Simulation summary

At the CCSD(T)//ωB97X-D3(BJ) level, the gas-phase dissociative electron attachment e⁻ + SbMe2(iPr) → SbMe2 + iPr⁻ (remark: not checked against measurements) shows a thermochemical threshold energy at 0 K of 2.51 eV. At the HSE06 on r2SCAN geometries level, an O atom (bonded to 1 In and 2 Ga; 3.33 Å from the defect) at an O vacancy (charge +2; the missing O was bonded to 2 In and 1 Ga; nearest metals In at 2.1 Å, In at 2.4 Å, Ga at 2.6 Å, Ga at 3.6 Å and In at 3.7 Å) in indium gallium oxide (amorphous, 1 In per 1 Ga) (remark: such values missed their lab check; a learned potential made the glass; includes a lasting rearrangement of the glass) shows a quadrupole coupling C_Q of ¹⁷O of 6.44 MHz. According to DFT-PBEsol, graphene under 3% of biaxial tension has a work function of 4.55 eV. According to r2SCAN+rVV10, Cu self-diffusion along the coherent interface of Cu(111) with two sheets of h-BN (matched at 1:1 surface cells, rotated by 0°, BN strained by 0.7% and 0.7%) (remark: the same calculation in r2SCAN missed its lab check; an idealized interface) has an activation energy including any defect formation (along [-101]) of 1.46 eV, an activation energy including any defect formation (along [1-21]) of 1.46 eV and an activation energy in the easiest direction minus the bulk's of -0.62 eV. At the r2SCAN molecular dynamics level, a PKA on the O sublattice of HfO$_2$ (monoclinic baddeleyite structure, axes a < b < c, β = 99°, bonded to 4 Hf, 192-atom cell at 0 K, kicked along [0.17 -1 0.28], 30° from pointing at a bonded neighbour, on a line that passes 1.1 Å from the Hf atom 1.9 Å ahead, one trajectory after a recoil of 35.7 eV) shows a potential energy over the perfect crystal's (at 315.08 fs) of 17.52 eV and a potential energy over the perfect crystal's (at 468.82 fs) of 13.61 eV. According to ωB97M-V//ωB97X-D3(BJ), gaseous SeF (name: selenium monofluoride) has an adiabatic electron affinity of 2.20 eV. According to optB88-vdW//rev-vdW-DF2, CHCHCHCHCCC adsorbed on Mo(110) (remark: the same calculation in rev-vdW-DF2 missed its lab check) has a formation energy (against CH4(g) and H2(g)) of 5.85 eV. At the scalar-relativistic PBE0 level, the phosphorus–cobalt neutral-atom pair in isolation (lowest electronic state found, classical scattering by the repulsive part of the potential, by centre-of-mass energy) (remark: not checked against measurements) shows a momentum-transfer cross section (at 100 eV) of 2.83 Å², a momentum-transfer cross section (at 300 eV) of 1.74 Å², a momentum-transfer cross section (at 1000 eV) of 0.881 Å² and a momentum-transfer cross section (at 3000 eV) of 0.410 Å². At the HSE06 on r2SCAN geometries level, an O atom (bonded to 3 In; 2.97 Å from the defect) at interstitial H (charge -1; as H on metal; nearest metals In at 1.8 Å, Ga at 2.3 Å, Ga at 2.7 Å, Zn at 2.8 Å and Zn at 3.0 Å) in amorphous In-Ga-Zn oxide (In:Ga:Zn = 4:2:3) (remark: such values missed their lab check; a learned potential made the glass; usually not the lowest form at this charge) shows a quadrupole coupling C_Q of ¹⁷O of 5.68 MHz. According to HSE06 (relaxed in HSE06), oxygen interstitial defect in amorphous In-Ga-Zn oxide of metal composition In:Ga:Zn = 4:1:1 (at a site where it rests at charge 0 as a peroxide ion, with O bonded to In at 2.12 Å, In at 2.29 Å, and O bonded to Ga at 2.07 Å, In at 2.17 Å, In at 2.49 Å) (remark: a learned potential made the glass; not checked against measurements, and a related check on crystals missed; one site in one model; includes a lasting rearrangement of the glass) has a transition level below conduction band (-1/-2) of 1.14 eV, a transition level above valence band (0/-2) of 1.45 eV and a transition level above valence band (-1/-2) of 1.16 eV. At the DFT-r2SCAN level, an O atom (bonded to 2 In and 1 Ga; 3.43 Å from the defect) at an O vacancy (charge +2; the missing O was bonded to 1 In, 1 Ga and 2 Zn; nearest metals Zn at 1.7 Å, In at 2.3 Å, Ga at 2.5 Å, Zn at 3.1 Å and Zn at 3.3 Å) in amorphous In-Ga-Zn oxide (In:Ga:Zn = 1:1:2) (remark: such values missed their lab check; a learned potential made the glass; includes a lasting rearrangement of the glass) shows a quadrupole coupling C_Q of ¹⁷O of 5.57 MHz and a field-gradient asymmetry η of 0.57. At the transition-state theory on HSE06-D3(BJ)//r2SCAN+rVV10 level, HfCl4 adsorbed on a full inhibitor layer of (dimethylamino)trimethylsilane (bound by SiMe3(NMe2) + H* → SiC3H9* + C2H7N; 3.0 per nm²) on hydroxylated monoclinic ZrO2(-111), with 4.5 bridging OH per nm² (1.33 nm² cell, gas at 10 Pa) (remark: not checked against measurements; with estimated vibrations) shows a log10 of the equilibrium fractional coverage by the intact molecule, ignoring reactions (250 °C) of -9.0.